Relaxed structures from a DFT study of Zn on Ga's site at the perfect basal screw dislocation in GaN (P63mc)

They can include metastable forms and reference structures, such as a clean host or a free molecule. Learned potentials proposed many of the starting structures, and made any amorphous part.

The defect in the perfect supercell (Ga287N288Zn, charge +1), relaxed in r2SCAN:
576
Lattice="16.5425 -15.5511 0 16.5425 15.5511 0 0 0 12.7345" pbc="T T T"
N 20.227 -11 0.002
N 12.865 -8.419 -0.001
N 18.381 -8.42 0
N 23.895 -8.419 0.001
Ga 9.19 -7.782 0.001
Ga 14.704 -7.779 0
Ga 20.218 -7.782 0.001
N 9.189 -5.828 0.001
N 14.703 -5.826 0
N 20.219 -5.828 0
N 25.734 -5.828 -0.001
Ga 7.35 -5.19 0.002
Ga 12.865 -5.189 0
Ga 18.381 -5.19 -0.001
Ga 23.896 -5.189 -0.001
N 7.35 -3.237 0.003
N 12.865 -3.236 0.002
N 18.38 -3.236 0
N 23.896 -3.236 -0.001
Ga 3.678 -2.591 0.007
Ga 9.188 -2.598 0.003
Ga 14.704 -2.598 0.001
Ga 20.219 -2.598 0
N 3.737 -0.671 0.011
N 9.189 -0.645 0.002
N 14.703 -0.645 0.001
N 20.218 -0.645 -0.001
Ga 7.348 -0.006 0.004
Ga 12.865 -0.006 0.001
Ga 18.38 -0.007 0
N 7.351 1.947 0.003
N 12.865 1.947 0.002
N 18.38 1.946 0
N 23.896 1.947 -0.001
Ga 3.666 2.591 0.007
Ga 9.189 2.587 0.003
Ga 14.704 2.585 0.001
Ga 20.219 2.584 0
N 9.19 4.539 0.001
N 14.703 4.537 0
N 20.219 4.536 0
Ga 7.351 5.179 0.001
Ga 12.866 5.177 0
Ga 18.38 5.174 0
Ga 23.895 5.176 -0.001
N 12.866 7.129 0
N 18.381 7.126 0
N 23.895 7.129 0.001
Ga 9.191 7.771 0.001
Ga 14.705 7.766 0
Ga 20.218 7.766 0.002
N 14.704 9.717 -0.001
N 20.218 9.717 0.002
Ga 18.38 10.362 -0.001
N 18.381 12.309 0
N 15.626 -13.603 1.588
Ga 17.471 -12.961 1.584
N 11.948 -11.011 1.589
N 17.459 -11.001 1.598
Ga 15.623 -10.37 1.589
Ga 21.139 -10.369 1.592
N 10.109 -8.42 1.592
N 15.622 -8.416 1.591
N 21.139 -8.416 1.594
Ga 11.947 -7.781 1.592
Ga 17.462 -7.782 1.591
Ga 22.977 -7.779 1.593
N 6.434 -5.832 1.593
N 11.946 -5.828 1.592
N 17.461 -5.828 1.592
N 22.977 -5.826 1.591
Ga 10.108 -5.19 1.592
Ga 15.623 -5.189 1.591
Ga 21.138 -5.189 1.591
Ga 26.653 -5.189 1.59
N 4.597 -3.247 1.599
N 10.108 -3.236 1.594
N 15.623 -3.236 1.593
N 21.138 -3.236 1.592
N 26.654 -3.236 1.59
Ga 6.431 -2.597 1.597
Ga 11.946 -2.598 1.594
Ga 17.461 -2.598 1.592
Ga 22.976 -2.598 1.591
Ga 28.492 -2.597 1.59
N 0.896 -0.672 1.645
N 6.444 -0.645 1.603
N 11.946 -0.645 1.593
N 17.46 -0.645 1.592
N 22.976 -0.645 1.59
N 28.491 -0.644 1.587
Ga 4.594 -0.007 1.588
Ga 10.108 -0.005 1.594
Ga 15.623 -0.007 1.592
Ga 21.137 -0.007 1.591
Ga 26.653 -0.005 1.587
Ga 32.179 -0.006 1.58
N 4.597 1.948 1.595
N 10.108 1.947 1.595
N 15.622 1.946 1.593
N 21.138 1.946 1.592
N 26.654 1.947 1.589
Ga 6.432 2.587 1.596
Ga 11.947 2.586 1.594
Ga 17.461 2.584 1.592
Ga 22.976 2.585 1.591
Ga 28.492 2.587 1.589
N 6.435 4.541 1.594
N 11.947 4.538 1.593
N 17.461 4.536 1.592
N 22.976 4.538 1.591
Ga 10.109 5.179 1.592
Ga 15.623 5.175 1.592
Ga 21.137 5.175 1.591
Ga 26.652 5.178 1.59
N 10.11 7.131 1.592
N 15.623 7.128 1.592
N 21.138 7.127 1.593
Ga 11.948 7.769 1.592
Ga 17.462 7.766 1.592
Ga 22.976 7.767 1.593
N 11.948 9.723 1.591
N 17.462 9.717 1.592
Ga 15.625 10.357 1.589
Ga 21.137 10.357 1.594
N 15.622 12.306 1.589
Ga 17.465 12.958 1.596
N 18.382 -13.603 3.184
Ga 14.709 -12.964 3.18
N 14.704 -11.011 3.182
N 20.22 -11.01 3.185
Ga 12.867 -10.372 3.181
Ga 18.381 -10.369 3.183
N 12.866 -8.419 3.183
N 18.382 -8.416 3.185
N 23.896 -8.419 3.185
Ga 9.19 -7.782 3.184
Ga 14.704 -7.78 3.184
Ga 20.22 -7.778 3.185
N 9.19 -5.829 3.185
N 14.703 -5.827 3.184
N 20.219 -5.826 3.184
N 25.734 -5.827 3.183
Ga 7.351 -5.191 3.185
Ga 12.865 -5.189 3.184
Ga 18.38 -5.189 3.183
Ga 23.895 -5.189 3.183
N 7.353 -3.238 3.188
N 12.865 -3.236 3.185
N 18.38 -3.236 3.184
N 23.896 -3.236 3.183
N 29.411 -3.236 3.181
Ga 3.677 -2.6 3.187
Ga 9.19 -2.598 3.187
Ga 14.704 -2.598 3.185
Ga 20.219 -2.598 3.184
Ga 25.734 -2.597 3.182
N 3.68 -0.646 3.189
N 9.193 -0.645 3.188
N 14.703 -0.645 3.184
N 20.218 -0.645 3.183
N 25.734 -0.644 3.18
N 31.244 -0.644 3.181
Ga 1.838 -0.007 3.175
Ga 7.355 -0.004 3.19
Ga 12.865 -0.006 3.185
Ga 18.38 -0.007 3.183
Ga 23.895 -0.006 3.181
Ga 29.409 -0.004 3.177
N 7.353 1.949 3.188
N 12.865 1.947 3.186
N 18.38 1.946 3.184
N 23.896 1.947 3.182
N 29.41 1.948 3.18
Ga 3.676 2.587 3.185
Ga 9.19 2.588 3.187
Ga 14.704 2.585 3.185
Ga 20.218 2.584 3.184
Ga 25.734 2.586 3.182
N 9.191 4.54 3.185
N 14.704 4.538 3.184
N 20.218 4.537 3.184
N 25.733 4.539 3.182
Ga 7.353 5.179 3.185
Ga 12.866 5.177 3.184
Ga 18.38 5.175 3.184
Ga 23.895 5.177 3.183
N 12.866 7.13 3.184
N 18.381 7.127 3.184
N 23.895 7.129 3.185
Ga 9.191 7.771 3.184
Ga 14.705 7.768 3.184
Ga 20.219 7.765 3.185
N 14.705 9.72 3.183
N 20.22 9.716 3.186
Ga 12.868 10.361 3.181
Ga 18.382 10.356 3.184
N 18.385 12.304 3.188
Ga 14.709 12.954 3.18
N 15.625 -13.604 4.772
Ga 17.464 -12.963 4.774
N 11.947 -11.011 4.773
N 17.462 -11.01 4.775
Ga 15.624 -10.372 4.773
Ga 21.138 -10.371 4.776
N 10.109 -8.42 4.776
N 15.623 -8.419 4.775
N 21.139 -8.418 4.776
Ga 11.947 -7.781 4.776
Ga 17.462 -7.779 4.776
Ga 22.976 -7.78 4.776
N 6.433 -5.83 4.777
N 11.946 -5.828 4.776
N 17.461 -5.826 4.776
N 22.977 -5.827 4.775
Ga 10.108 -5.19 4.776
Ga 15.623 -5.189 4.775
Ga 21.138 -5.188 4.775
Ga 26.653 -5.189 4.774
N 4.596 -3.238 4.78
N 10.108 -3.236 4.779
N 15.622 -3.236 4.776
N 21.139 -3.235 4.775
N 26.654 -3.236 4.774
Ga 6.433 -2.598 4.779
Ga 11.947 -2.598 4.778
Ga 17.461 -2.598 4.776
Ga 22.976 -2.597 4.775
Ga 28.493 -2.597 4.774
N 0.922 -0.645 4.782
N 6.435 -0.645 4.78
N 11.947 -0.645 4.778
N 17.46 -0.645 4.776
N 22.976 -0.644 4.773
N 28.491 -0.644 4.771
Ga 4.596 -0.005 4.777
Ga 10.11 -0.005 4.779
Ga 15.623 -0.006 4.776
Ga 21.137 -0.006 4.774
Ga 26.652 -0.005 4.771
Ga 32.17 -0.006 4.769
N 4.596 1.948 4.779
N 10.109 1.948 4.779
N 15.623 1.946 4.777
N 21.138 1.946 4.775
N 26.653 1.948 4.773
Ga 6.433 2.588 4.779
Ga 11.947 2.587 4.778
Ga 17.461 2.584 4.776
Ga 22.976 2.585 4.775
Ga 28.491 2.587 4.773
N 6.434 4.541 4.777
N 11.947 4.539 4.776
N 17.461 4.537 4.776
N 22.976 4.538 4.775
Ga 10.109 5.179 4.776
Ga 15.623 5.176 4.776
Ga 21.137 5.175 4.775
Ga 26.652 5.178 4.774
N 10.11 7.132 4.776
N 15.623 7.129 4.776
N 21.138 7.128 4.777
Ga 11.948 7.77 4.776
Ga 17.462 7.767 4.777
Ga 22.975 7.768 4.777
N 11.949 9.723 4.774
N 17.462 9.719 4.776
Ga 15.625 10.361 4.774
Ga 21.137 10.36 4.776
N 15.626 12.314 4.773
Ga 17.465 12.954 4.775
N 18.382 -13.601 6.367
Ga 14.706 -12.964 6.365
N 14.704 -11.011 6.365
N 20.219 -11.01 6.368
Ga 12.867 -10.372 6.365
Ga 18.381 -10.371 6.366
N 12.866 -8.419 6.367
N 18.381 -8.418 6.367
N 23.895 -8.419 6.368
Ga 9.19 -7.781 6.368
Ga 14.704 -7.78 6.367
Ga 20.219 -7.78 6.368
N 9.189 -5.828 6.368
N 14.703 -5.827 6.367
N 20.219 -5.827 6.367
N 25.734 -5.827 6.366
Ga 7.351 -5.19 6.369
Ga 12.865 -5.189 6.367
Ga 18.381 -5.188 6.367
Ga 23.895 -5.189 6.366
N 7.352 -3.237 6.371
N 12.865 -3.236 6.369
N 18.381 -3.235 6.367
N 23.896 -3.236 6.366
N 29.411 -3.236 6.365
Ga 3.676 -2.598 6.371
Ga 9.189 -2.598 6.37
Ga 14.704 -2.598 6.369
Ga 20.219 -2.597 6.367
Ga 25.734 -2.597 6.366
N 3.679 -0.644 6.37
N 9.189 -0.644 6.371
N 14.703 -0.645 6.368
N 20.218 -0.645 6.366
N 25.733 -0.644 6.363
N 31.247 -0.644 6.361
Ga 1.841 -0.003 6.366
Ga 7.351 -0.005 6.37
Ga 12.866 -0.006 6.369
Ga 18.38 -0.007 6.367
Ga 23.894 -0.006 6.364
Ga 29.41 -0.005 6.362
N 7.351 1.948 6.371
N 12.865 1.947 6.369
N 18.38 1.946 6.368
N 23.895 1.947 6.366
N 29.41 1.948 6.364
Ga 3.676 2.588 6.37
Ga 9.19 2.588 6.37
Ga 14.704 2.585 6.369
Ga 20.219 2.584 6.367
Ga 25.733 2.587 6.366
N 9.19 4.54 6.369
N 14.704 4.538 6.368
N 20.218 4.537 6.367
N 25.733 4.539 6.365
Ga 7.352 5.18 6.368
Ga 12.866 5.178 6.368
Ga 18.38 5.175 6.367
Ga 23.894 5.177 6.366
N 12.867 7.131 6.367
N 18.381 7.128 6.368
N 23.895 7.13 6.368
Ga 9.191 7.771 6.368
Ga 14.705 7.769 6.368
Ga 20.218 7.768 6.369
N 14.705 9.722 6.366
N 20.219 9.721 6.369
Ga 12.868 10.362 6.366
Ga 18.381 10.36 6.367
N 18.382 12.312 6.369
Ga 14.707 12.954 6.366
N 0.92 -0.644 7.948
N 15.623 -13.604 7.955
Ga 17.462 -12.963 7.961
N 11.947 -11.011 7.956
N 17.461 -11.01 7.957
Ga 15.623 -10.372 7.957
Ga 21.137 -10.371 7.96
N 10.109 -8.42 7.959
N 15.623 -8.418 7.958
N 21.138 -8.418 7.959
Ga 11.947 -7.781 7.959
Ga 17.461 -7.779 7.959
Ga 22.976 -7.78 7.96
N 6.432 -5.829 7.96
N 11.946 -5.827 7.959
N 17.461 -5.826 7.958
N 22.977 -5.827 7.958
Ga 10.108 -5.19 7.96
Ga 15.623 -5.189 7.958
Ga 21.138 -5.188 7.958
Ga 26.653 -5.189 7.958
N 4.595 -3.237 7.963
N 10.108 -3.236 7.962
N 15.623 -3.236 7.96
N 21.138 -3.235 7.959
N 26.653 -3.236 7.957
Ga 6.432 -2.598 7.963
Ga 11.946 -2.598 7.961
Ga 17.461 -2.598 7.96
Ga 22.976 -2.597 7.958
Ga 28.491 -2.597 7.957
N 6.432 -0.644 7.963
N 11.946 -0.645 7.961
N 17.461 -0.645 7.959
N 22.976 -0.644 7.957
N 28.487 -0.644 7.952
Ga 4.592 -0.004 7.963
Ga 10.108 -0.005 7.961
Ga 15.623 -0.006 7.96
Ga 21.138 -0.006 7.958
Ga 26.65 -0.005 7.955
Ga 32.167 -0.007 7.955
N 4.594 1.948 7.962
N 10.108 1.948 7.962
N 15.623 1.946 7.96
N 21.138 1.946 7.959
N 26.652 1.948 7.956
Ga 6.432 2.588 7.963
Ga 11.947 2.587 7.962
Ga 17.461 2.584 7.96
Ga 22.976 2.585 7.958
Ga 28.49 2.588 7.956
N 6.433 4.54 7.961
N 11.947 4.539 7.96
N 17.461 4.537 7.959
N 22.976 4.538 7.958
Ga 10.109 5.179 7.96
Ga 15.623 5.176 7.959
Ga 21.137 5.176 7.958
Ga 26.651 5.178 7.957
N 10.11 7.131 7.96
N 15.623 7.129 7.959
N 21.138 7.129 7.96
Ga 11.948 7.77 7.96
Ga 17.461 7.767 7.96
Ga 22.975 7.769 7.96
N 11.948 9.723 7.957
N 17.461 9.719 7.958
Ga 15.624 10.361 7.958
Ga 21.136 10.36 7.961
N 15.625 12.314 7.958
Ga 17.463 12.956 7.962
N 18.379 -13.602 9.548
Ga 14.705 -12.964 9.549
N 14.702 -11.01 9.547
Ga 12.866 -10.372 9.548
Ga 18.379 -10.369 9.549
N 18.381 -8.415 9.549
N 25.734 -5.828 9.55
Ga 23.895 -5.189 9.55
N 23.896 -3.236 9.55
N 29.409 -3.237 9.548
Ga 25.734 -2.597 9.55
N 25.733 -0.644 9.548
N 31.234 -0.644 9.539
Ga 23.895 -0.006 9.549
Ga 29.405 -0.004 9.544
N 23.895 1.947 9.55
N 29.407 1.949 9.547
Ga 25.733 2.586 9.549
N 25.733 4.539 9.549
Ga 23.894 5.177 9.55
N 14.704 9.72 9.549
Ga 12.868 10.361 9.549
N 18.382 12.306 9.549
N 20.218 -11.01 9.552
N 12.865 -8.419 9.55
N 23.895 -8.419 9.551
Ga 9.189 -7.781 9.552
Ga 14.704 -7.779 9.55
Ga 20.219 -7.778 9.551
N 9.189 -5.828 9.552
N 14.703 -5.827 9.55
N 20.219 -5.826 9.55
Ga 7.35 -5.19 9.552
Ga 12.865 -5.189 9.551
Ga 18.38 -5.189 9.55
N 7.35 -3.237 9.555
N 12.865 -3.236 9.553
N 18.381 -3.236 9.551
Ga 3.673 -2.597 9.557
Ga 9.188 -2.598 9.555
Ga 14.704 -2.598 9.552
Ga 20.219 -2.598 9.551
N 3.674 -0.645 9.553
N 9.189 -0.645 9.553
N 14.703 -0.645 9.552
N 20.219 -0.645 9.55
Ga 1.828 -0.006 9.557
Ga 7.35 -0.003 9.552
Ga 12.865 -0.006 9.552
Ga 18.38 -0.007 9.551
N 7.351 1.948 9.554
N 12.865 1.947 9.553
N 18.381 1.946 9.551
Ga 3.672 2.587 9.557
Ga 9.19 2.588 9.555
Ga 14.704 2.585 9.552
Ga 20.219 2.584 9.551
N 9.19 4.54 9.552
N 14.703 4.537 9.551
N 20.219 4.537 9.55
Ga 7.352 5.179 9.552
Ga 12.866 5.177 9.551
Ga 18.38 5.175 9.551
N 12.866 7.13 9.551
N 18.38 7.127 9.551
N 23.895 7.13 9.551
Ga 9.191 7.771 9.552
Ga 14.705 7.768 9.551
Ga 20.218 7.766 9.552
N 20.219 9.718 9.551
Ga 18.38 10.358 9.551
Ga 14.706 12.956 9.551
N 15.622 -13.602 11.137
N 11.947 -11.011 11.14
N 17.457 -10.999 11.135
Ga 15.623 -10.369 11.138
Ga 21.138 -10.369 11.143
N 10.109 -8.42 11.143
N 15.621 -8.416 11.142
N 21.139 -8.416 11.142
Ga 11.947 -7.781 11.143
Ga 17.462 -7.782 11.143
Ga 22.976 -7.779 11.144
N 6.433 -5.831 11.144
N 11.946 -5.827 11.143
N 17.461 -5.827 11.142
N 22.977 -5.827 11.142
Ga 10.108 -5.19 11.143
Ga 15.623 -5.189 11.142
Ga 21.138 -5.189 11.142
Ga 26.653 -5.189 11.141
N 4.595 -3.245 11.143
N 10.107 -3.236 11.145
N 15.623 -3.236 11.143
N 21.138 -3.236 11.143
N 26.653 -3.236 11.141
Ga 6.429 -2.597 11.148
Ga 11.946 -2.598 11.145
Ga 17.461 -2.598 11.143
Ga 22.976 -2.598 11.142
Ga 28.492 -2.597 11.14
N 0.888 -0.667 11.091
N 6.436 -0.644 11.143
N 11.945 -0.645 11.144
N 17.461 -0.645 11.143
N 22.976 -0.645 11.141
N 28.489 -0.644 11.138
Ga 10.107 -0.005 11.145
Ga 15.623 -0.007 11.143
Ga 21.138 -0.007 11.142
Ga 26.652 -0.005 11.139
Ga 32.175 -0.008 11.129
N 4.594 1.949 11.145
N 10.108 1.947 11.145
N 15.623 1.946 11.144
N 21.138 1.946 11.142
N 26.653 1.948 11.141
Ga 6.43 2.587 11.148
Ga 11.947 2.586 11.145
Ga 17.461 2.584 11.143
Ga 22.976 2.585 11.142
Ga 28.491 2.587 11.14
N 6.434 4.54 11.144
N 11.946 4.538 11.143
N 17.461 4.536 11.143
N 22.976 4.538 11.142
Ga 10.109 5.179 11.144
Ga 15.623 5.175 11.142
Ga 21.137 5.175 11.142
Ga 26.652 5.178 11.141
N 10.109 7.131 11.143
N 15.623 7.128 11.142
N 21.138 7.128 11.143
Ga 11.948 7.769 11.143
Ga 17.462 7.766 11.144
Ga 22.975 7.768 11.144
N 11.948 9.722 11.141
N 17.462 9.717 11.143
Ga 15.623 10.358 11.141
Ga 21.135 10.357 11.143
N 15.62 12.306 11.141
Ga 17.46 12.966 11.142
Ga 17.466 -12.96 11.152
Ga 4.583 -0.005 11.152
N 18.38 -13.539 12.731
Ga 14.71 -12.965 12.731
N 14.705 -11.01 12.732
Ga 12.867 -10.372 12.732
Ga 18.38 -10.379 12.732
N 29.41 -3.237 12.732
Ga 25.734 -2.597 12.733
N 25.733 -0.644 12.732
N 31.248 -0.646 12.728
Zn 1.836 0.008 12.723
Ga 23.895 -0.006 12.732
Ga 29.413 -0.005 12.727
N 29.411 1.948 12.731
Ga 25.734 2.586 12.733
N 25.733 4.539 12.733
Ga 12.868 10.361 12.732
Ga 14.709 12.953 12.732
